A copper–vacancy defect pair (Cu_Zn–V_O) in wurtzite zinc(II) oxide in P6_3mc, #186 (N↑ − N↓ equivalent to 1 μB at q = +2 and 0 μB at q = +1) was studied in DD-r²SCAN + one-dimensional multiphonon theory with HSE06 coupling (remark: from an extrapolated curve; such values missed their lab check badly, and real capture can be far faster), where its direct multiphonon hole capture cross-section at 300 K, charge state +1 equals 1.3e-23 cm².
A vanadium dopant on a boron site in boron nitride in F-43m, #216 (N↑ − N↓ equivalent to 2 μB at q = 0 and 3 μB at q = -1) was studied in DD-r²SCAN + one-dimensional multiphonon theory with HSE06 coupling (remark: from an extrapolated curve; such values missed their lab check badly, and real capture can be far faster), where its σn (direct multiphonon, 300 K, q = 0) equals 2.8e-14 cm².
Within HISS + one-dimensional multiphonon theory with HSE06 coupling, Pt on Si's site next to Te on Si's site in diamond cubic Si in Fd-3m (net spin 1 μB at charge +1 and 0 μB at charge 0) (remark: the spin is unsure; from an extrapolated curve; other routes probably dominate; such values missed their lab check badly, and real capture can be far faster) is found to have a direct multiphonon hole capture cross-section at 300 K, charge state 0 of 7.2e-21 cm².
A silicon–tungsten defect pair (Si_Hf–W_Hf) in monoclinic hafnia in P2_1/c, #14 (total magnetic moment 2 μB for q = -2 and 1 μB for q = -3, metastable configuration at q = -2) was studied in DD-r²SCAN + one-dimensional multiphonon theory with HSE06 coupling (remark: the pair isn't bound at some charges; such values missed their lab check badly, and real capture can be far faster), where its σn (direct multiphonon, 300 K, q = -2) equals 9.9e-18 cm².
Within r²SCAN + one-dimensional multiphonon theory with HSE06 coupling, a silicon–vacancy defect pair (Si_Ga–V_Ga) in wurtzite gallium(III) nitride (N↑ − N↓ equivalent to 2 μB at q = 0 and 1 μB at q = -1) (remark: the spin is unsure; other routes probably dominate; such values missed their lab check badly, and real capture can be far faster) is found to have a direct multiphonon hole capture cross-section at 300 K, charge state -1 of 1.2e-16 cm².
An arsenic dopant on a zirconium site in monoclinic zirconium dioxide in P2_1/c, #14 (N↑ − N↓ equivalent to 1 μB at q = -2 and 0 μB at q = -3) was studied in HISS + one-dimensional multiphonon theory with HSE06 coupling (remark: one charge is never the lowest (negative U); the same atoms are lower as another defect; a lower electronic state was found; such values missed their lab check badly, and real capture can be far faster), where its σn (direct multiphonon, 300 K, q = -2) equals 2.3e-19 cm².
A tantalum dopant on a titanium site in rutile titania (N↑ − N↓ equivalent to 0 μB at q = +1 and 1 μB at q = 0) was studied in HSE06 + one-dimensional multiphonon theory (remark: depends on the cell's size; other routes probably dominate; such values missed their lab check badly, and real capture can be far faster), where its σn (direct multiphonon, 300 K, q = +1) equals 3.5e-15 cm², its σn (direct multiphonon, 150 K, q = +1) equals 5.1e-15 cm², its σn (direct multiphonon, 450 K, q = +1) equals 3e-15 cm², its nonradiative electron capture coefficient at 300 K, direct multiphonon emission, for a center initially in charge state +1 equals 4.3e-08 cm³/s and its Ea of the electron capture cross section around 300 K, defect initially in charge state +1 equals -0.01 eV.
A titanium–vacancy defect pair (Ti_In–V_In) in bixbyite indium(III) oxide (first In site 6-coordinate by O, mean 2.18 Å, second In site 6-coordinate by O, mean 2.19 Å, spin-only moments 1 μB (charge +1) and 0 μB (charge 0)) was studied in HSE06 + one-dimensional multiphonon theory (remark: one charge is never the lowest (negative U); other routes probably dominate; such values missed their lab check badly, and real capture can be far faster), where its σn (direct multiphonon, 300 K, q = +1) equals 3.3e-18 cm², its σn (direct multiphonon, 150 K, q = +1) equals 1.4e-18 cm², its σn (direct multiphonon, 450 K, q = +1) equals 4.7e-18 cm², its nonradiative electron capture coefficient at 300 K, direct multiphonon emission, for a center initially in charge state +1 equals 8.3e-11 cm³/s and its Ea of the electron capture cross section around 300 K, defect initially in charge state +1 equals 0.03 eV.
Within r²SCAN + one-dimensional multiphonon theory with HSE06 coupling, interstitial C next to interstitial O in 4H-SiC in P63mc (net spin 0 μB at charge 0 and 1 μB at charge -1, in a metastable form at charge 0) (remark: such values missed their lab check badly, and real capture can be far faster) is found to have a σn (direct multiphonon, 300 K, q = 0) of 2.4e-17 cm².